Simulation summary

| formula | symmetry | case | functional | remark | result |
|---|---|---|---|---|---|
| PtF(ads) on Pt(111) | - | - | RPBE//rev-vdW-DF2 | the same calculation in rev-vdW-DF2 missed its lab check | formation energy with Pt(s), HF(g) and H₂(g) as reference states 0.98 eV |
| SiF₂CH₃ on the Si-terminated ZrSi₂(021) surface (axes c < a < b) | - | - | RPBE//rev-vdW-DF2 | the same calculation in rev-vdW-DF2 missed its lab check | ΔE_form (ref. CH₄(g), SiH₄(g), HF(g), H₂(g)) -2.36 eV |
| an O vacancy near the interface of amorphous ZrO2 on amorphous SiO2 | - | 5.6 Å into the amorphous SiO2 from interface 2, at a site bonded to 2 Si, Fermi level at the VBM of amorphous ZrO2, against O2 molecules | r2SCAN | one site in one model; includes a wider rearrangement of the stack; not checked against measurements | formation energy of the defect with charge q = +1 3.48 eV |
| interstitial O near the interface of SiO2 on Si0.75Ge0.25(001) strained to Si | - | 1.8 Å into the Si0.75Ge0.25 from interface 1, bonded to 2 Si at charge 0, bonded to 2 Si at charge -2, Fermi level at the VBM of Si0.75Ge0.25, against O2 molecules | r2SCAN | one site in one model; its rebonding leaves an atom further out short of a bond; its depth differs with its charge; not checked against measurements | formation energy of the defect with charge q = -1 -0.58 eV |
| interstitial Si near the interface of SiO2 on Si(001) (model 3) | - | 5.4 Å into the Si from interface 1, bonded to 4 Si at charge +2, bonded to 4 Si at charge -1, Fermi level at the VBM of Si, against Si | HISS | one site in one model; its depth differs with its charge; not checked against measurements | formation energy of the defect with charge q = +2 3.07 eV; formation energy of the defect with charge q = +1 3.81 eV |
| F_O in amorphous In-Ga-Zn-O (In:Ga:Zn = 1:3:6) | - | fourfold O site in the pristine host with Ga at 1.93 Å and Zn at 1.96, 1.99 and 2.05 Å, EF = EC, ½F₂ and ½O₂ as references | HISS | a learned potential made the glass; not checked against measurements; one site in one model; includes a lasting rearrangement of the glass | formation energy at charge +1 -0.26 eV |
| CH2C adsorbed on Al/Rh-terminated RhAl(110) precovered with 4.9 AlCl per nm² | - | 1.01 nm² cell | r²SCAN+rVV10//rev-vdW-DF2 | the same calculation in rev-vdW-DF2 missed its lab check on clean surfaces | formation energy (reference species: CH₄(g), H₂(g)) 3.07 eV; ΔΔE_ads vs. clean surface (positive = weaker binding) 0.15 eV |
| CH₃C(CH₃)NC(CH₃)NCH(CH₂)CH₂ on the Al-terminated (100) surface of NiAl | - | - | r²SCAN+rVV10//rev-vdW-DF2 | the same calculation in rev-vdW-DF2 missed its lab check | formation energy relative to CH₄(g), NH₃(g) and H₂(g) 5.03 eV |
| adsorbed CHCO on Al/Ru-terminated RuAl(110) | - | - | RPBE//rev-vdW-DF2 | the same calculation in rev-vdW-DF2 missed its lab check | formation energy relative to CH₄(g), H₂O(g) and H₂(g) 3.32 eV |
| interstitial Cl in amorphous In-Ga-Zn oxide (In:Ga:Zn = 2:3:1) | - | mean over sites, Fermi level at the conduction band minimum, against ½Cl2 | HSE06 | a learned potential made the glass; not checked against measurements | formation energy at charge -1 -0.69 eV |
| W substituting for Hf near the a-HfO₂/a-InGaZn₄O₇ interface | - | 0.6 Å into the amorphous HfO2 from interface 1, at a site bonded to 5 O, Fermi level at the VBM of amorphous InGaZn4O7, against bcc W and hcp Hf | HSE06 | one site in one model; a hybrid's energy for a metal is a doubtful reference; not checked against measurements | formation energy of the defect with charge q = +2 -1.01 eV; formation energy of the defect with charge q = +1 1.91 eV |
| atomic Al adsorbed on Al/Co-terminated CoAl(110) precovered with 5.5 P per nm² | - | slab cell with a surface area of 0.91 nm² | rev-vdW-DF2 | this method missed its lab check on clean surfaces | E_form relative to bulk Al -0.58 eV; ΔΔE_ads vs. clean surface (positive = weaker binding) -0.01 eV |
| TiSi2 | Cmcm | neutral Si vacancy | optB86b-vdW on r²SCAN geometries | not checked against measurements | formation energy referenced to bulk Si 0.88 eV |
| O vacancy near the amorphous ZrO₂/amorphous Al₂O₃ interface | - | 0.6 Å deep in amorphous ZrO₂ measured from interface 1, site bonded to 3 Zr atoms, Fermi level at its own VBM, O₂ molecules as reservoir | HISS | one site in one model; not checked against measurements | formation energy of the defect with charge q = 0 6.09 eV |
| H_i close to the Ge(001)–GeO₂ boundary | - | 5.0 Å into the amorphous GeO2 from interface 1, bonded to 1 O at charge +1, bonded to 1 O at charge -1, Fermi level at the VBM of Ge, against H2 molecules | r2SCAN | one site in one model; the H stays a proton, with its electrons on the stack's own atoms; not converged with the cell's size; not checked against measurements | formation energy of the defect with charge q = 0 0.36 eV |
| V_O filled by one H in amorphous In-Ge-O, In:Ge = 5:1 | - | averaged over sites, EF = CBM, ½O₂ and ½H₂ references | HISS | a learned potential made the glass; not checked against measurements | formation energy at charge +1 3.38 eV |
| N substituting for O near the a-Al₂O₃/a-In₃GaZn₂O₈ interface | - | 0.2 Å into the amorphous Al2O3 from interface 1, at a site bonded to 3 Al, Fermi level at the VBM of amorphous In3GaZn2O8, against N2 molecules and O2 molecules | r2SCAN | one site in one model; not converged with the cell's size; not checked against measurements | formation energy of the defect with charge q = +2 4.08 eV |
| near-interface N vacancy in Si₃N₄/GaN(1-100) | - | depth 4.1 Å in a-Si₃N₄ from interface 2, 3-fold Si-coordinated site, EF = EV(GaN), N₂ molecule as reference | HISS | one site in one model; not checked against measurements | formation energy of the defect with charge q = +1 0.34 eV; formation energy of the defect with charge q = 0 4.57 eV; formation energy of the defect with charge q = -1 8.83 eV |
| near-interface V_Si at the polar faces of 4H-SiC under nitrided SiO₂ | - | 3.8 Å into the 4H-SiC from interface 2, the C face, (000-1), of 4H-SiC against nitrided SiO2, at a site bonded to 4 C, Fermi level at the VBM of 4H-SiC, against Si | HISS | one site in one model; not checked against measurements | formation energy of the defect with charge q = -1 9.87 eV; formation energy of the defect with charge q = -2 12.70 eV; formation energy of the defect with charge q = -3 15.97 eV; formation energy of the defect with charge q = -4 19.89 eV |
| CH₂OH on Ru(0001) at an initial Cp coverage of 1.9 nm⁻² | - | slab cell with a surface area of 1.59 nm² | RPBE//rev-vdW-DF2 | the same calculation in rev-vdW-DF2 missed its lab check on clean surfaces | formation energy relative to CH₄(g), H₂O(g) and H₂(g) 2.00 eV |
| interstitial hydrogen close to the interface of o-Hf₀.₅Zr₀.₅O₂(100) with amorphous SiO₂ | - | 1.8 Å into the amorphous SiO2 from interface 1, bonded to 1 O at charge +1, bonded to 1 Si at charge -1, Fermi level at the VBM of orthorhombic Hf0.5Zr0.5O2, against H2 molecules | HISS | one site in one model; the H stays a proton, with its electrons on the stack's own atoms; not checked against measurements | formation energy of the defect with charge q = 0 1.70 eV |
| adsorbed CH₃C(CH₃)NCCHN on Co/Si-terminated CoSi₂(110) | - | - | r²SCAN+rVV10//rev-vdW-DF2 | the same calculation in rev-vdW-DF2 missed its lab check | formation energy relative to CH₄(g), NH₃(g) and H₂(g) 5.45 eV |
| Si(CH₃)₂(CHCH₂) on θ-CuAl₂(101), Al/Cu termination | - | - | rev-vdW-DF2 | this method missed its lab check | formation energy relative to CH₄(g), SiH₄(g) and H₂(g) 2.18 eV |
| SiH₃ on silicon-terminated tetragonal WSi₂(112) with a pre-existing CH₃ coverage of 4.8 per nm² | - | slab cell with a surface area of 1.24 nm² | RPBE//rev-vdW-DF2 | the same calculation in rev-vdW-DF2 missed its lab check on clean surfaces | formation energy (reference species: SiH₄(g), H₂(g)) 0.70 eV |
| F at an interstitial site in amorphous Ga-Zn oxide (Ga:Zn = 2:1 at. ratio) | - | site where it relaxes to a fluoride ion in the -1 charge state, F coordinated to Ga (1.89 Å) and Zn (2.16 Å), Fermi level at the CBM, relative to ½F₂ | HSE06 (relaxed in HSE06) | a learned potential made the glass; not checked against measurements; one site in one model | formation energy at charge -1 -3.31 eV |
| Ir(MeCp) adsorbed on Ir(100) | - | - | RPBE//rev-vdW-DF2 | the same calculation in rev-vdW-DF2 missed its lab check | formation energy with Ir(s), CH₄(g) and H₂(g) as reference states 5.71 eV |
| O adatom on Mo(321) precovered with 9.0 CO per nm² | - | slab cell with a surface area of 1.11 nm² | RPBE//rev-vdW-DF2 | the same calculation in rev-vdW-DF2 missed its lab check on clean surfaces; the layer rearranges into a higher form than its reference, and a lower one may exist; the layer has a lower arrangement that the search missed; the search may have missed a lower arrangement of the layer | formation energy (reference species: H₂O(g), H₂(g)) -0.13 eV |
| AlCpI adsorbed on Al-terminated Ni2Al3(10-11) | - | - | RPBE//rev-vdW-DF2 | the same calculation in rev-vdW-DF2 missed its lab check | formation energy ΔEf with respect to solid aluminum and gaseous CH₄, HI and H₂ 4.79 eV |
| SiH₃SiH* on NiSi(010) (Ni/Si termination, cell with b < a < c) | - | - | RPBE//rev-vdW-DF2 | the same calculation in rev-vdW-DF2 missed its lab check | formation energy (reference species: SiH₄(g), H₂(g)) -0.88 eV |
| V_Ga close to the coherent Al₀.₅Ga₀.₅N/GaN(0001) heterointerface, Al₀.₅Ga₀.₅N strained to GaN | - | 1.6 Å into the Al0.5Ga0.5N from interface 1, the Ga face, (0001), of GaN against Al0.5Ga0.5N, at a site bonded to 4 N, Fermi level at the VBM of GaN, against α-Ga | HISS | one site in one model; a hybrid's energy for a metal is a doubtful reference; not checked against measurements | formation energy of the defect with charge q = 0 8.03 eV; formation energy of the defect with charge q = -1 9.71 eV; formation energy of the defect with charge q = -2 11.89 eV; formation energy of the defect with charge q = -3 14.55 eV |
| Si substituting for Al near the a-Al₂O₃/a-InGaZnO₄ interface | - | 0.5 Å into the amorphous Al2O3 from interface 2, at a site bonded to 4 O, Fermi level at the VBM of amorphous InGaZnO4, against Si and fcc Al | HSE06 | one site in one model; a hybrid's energy for a metal is a doubtful reference; not checked against measurements | formation energy of the defect with charge q = +1 -2.22 eV |
| H interstitial near the interface between HfO₂/SiO₂ and Si₀.₇₅Ge₀.₂₅(001) strained to Si | - | 1.4 Å into the amorphous SiO2 from interface 1, the upper (001) face of Si0.75Ge0.25 against SiO2, bonded to 2 Si at charge +1, bonded to 1 Si at charge -1, Fermi level at the VBM of Si0.75Ge0.25, against H2 molecules | HISS | one site in one model; its depth differs with its charge; not checked against measurements | formation energy of the defect with charge q = +1 0.60 eV |